| Compound | Symmetry | System | Method | Remark | ν_res, lowest resonant scattering frequency of phonons, sharp or broad, from phase shifts [THz] |
|---|---|---|---|---|---|
| 4H-silicon carbide | - | point defect La_C, 4H, C(h) site, q = +3, La off-site after relaxation | PBEsol (partly with r2SCAN force constants) + T-matrix | not checked against measurements; the defect's scattering is probably a little low; a charged defect's resonance can depend on the cell's size; from a small supercell, whose images affect the defect strongly | 2.5 |
| ZnInGaO4 (indium gallium zinc oxide) | R3m | point defect Pt_Zn, ordered approximant, q = +2 defect with 2 unpaired e⁻ | HSE06 (partly with r2SCAN force constants) + T-matrix | not checked against measurements; the defect's scattering is probably a little low; a charged defect's resonance can depend on the cell's size; leaves out scattering by the defect's spin or reorientation; the real, disordered material conducts heat much less well | 1.4 |
| zinc-blende aluminium phosphide | - | point defect Ni_i, charge-neutral | HSE06 (partly with r2SCAN force constants) + T-matrix | not checked against measurements; rough, as an atom is too loosely held to be harmonic | 1.3 |